{"formula": "Zn(0001)–B-terminated ZrB2(0001) interface", "xc": "r2SCAN+rVV10", "work of separation [J/m²]": 2.69, "work of adhesion (at most twice the metal's surface energy) [J/m²]": 1.15, "contact angle [degrees]": 0, "spacing [Å]": 2.01}
{"formula": "Li(110)–ZrO2-terminated BaZrO3(001) interface", "xc": "r2SCAN+rVV10", "spacing [Å]": 1.38}
{"formula": "Nb3Ge on Si(111)", "xc": "r2SCAN", "interface energy [J/m²]": 0.10}
{"formula": "Cu2SnTe3(010) on top of Lu2Sn2O7(110)", "xc": "r2SCAN+rVV10 with HSE06 band edges", "remark": "this method failed a lab check: a barrier's change between two metals on one substrate", "electron barrier [eV]": 1.44, "hole barrier [eV]": 3.01}